Calculated properties

compound; space group; case; functional; average outward movement of the atoms coordinating the defect site [angstrom]; maximum host-atom displacement [angstrom]
Ti4CN3; P-3m1; neutral vacancy on the carbon sublattice, 32 atoms per supercell; GGA-PBEsol; 0.055; 0.056
GaAlO3; R32; neutral vacancy on the gallium sublattice, 40 atoms per supercell; GGA-PBE; 0.150; 0.367